Simulation summary

SiGe (space group Cm, #8), +0.8% equibiaxial strain in (010)
functional: GFN1-xTB (tight binding)
theoretical band gap: 0.29 eV
lab value: Si0.5Ge0.5 (alloy, amorphous): optical gap 1.45 eV (film, hydrogenated a-Si,Ge:H, about 50 at.% Ge, glow discharge, Tauc plot)